First-principles data

Task: estimate the r²SCAN result for a Zn atom (bonded to 4 O; 2.91 Å from the defect) at interstitial H (charge +1; as a hydroxyl; nearest metals Ga at 2.4 Å, In at 2.6 Å, In at 2.8 Å, Zn at 2.9 Å and Ga at 3.1 Å) in InGaZnO<sub>4</sub> quenched into the amorphous state at 270 K ps⁻¹ (remark: such values missed their lab check; a learned potential made the glass).
Answer: quadrupole coupling C_Q of ⁶⁷Zn 24.8 MHz and field-gradient asymmetry η 0.48